Calculated properties

1. La2Ir3AgGa4 (P-4m2): DFT-r2SCAN unscreened free-carrier plasma energy ħω_p 3.84 eV, lowest unscreened intraband plasma energy over electric-field directions 2.22 eV, lowest plasmon energy 13.60 eV, localised surface plasmon Q factor (−ε1/ε2) for 633 nm light 0.05, solar absorptivity of the opaque material 39 %, visible light transmission (VLT) through a 10 nm film 26 %
2. tetragonal Pd15GaBi4 (P4/mmm, no. 123): DFT-r2SCAN unscreened free-carrier plasma energy ħω_p 3.23 eV, lowest unscreened intraband plasma energy over electric-field directions 2.51 eV, localised surface plasmon Q factor (−ε1/ε2) for 633 nm light 0.20, solar absorptivity of the opaque material 38 %, visible light transmission (VLT) through a 10 nm film 14 %, energy width ΔE of the hyperbolic window 0.00 eV
3. tetragonal La2Ir4AlSn3 (P-4m2, no. 115): DFT-r2SCAN unscreened free-carrier plasma energy ħω_p 3.63 eV, lowest unscreened intraband plasma energy over electric-field directions 2.69 eV, lowest plasmon energy 14.52 eV, solar absorptivity of the opaque material 45 %, visible light transmission (VLT) through a 10 nm film 27 %, energy width ΔE of the hyperbolic window 0.00 eV
4. Ni3FeSe4 (P-43m): DFT-r2SCAN unscreened free-carrier plasma energy ħω_p 2.81 eV, lowest plasmon energy 18.33 eV, localised surface plasmon Q factor (−ε1/ε2) for 633 nm light 0.43, solar absorptivity of the opaque material 56 %, visible light transmission (VLT) through a 10 nm film 49 %, interband ε2 averaged over 800–2500 nm 16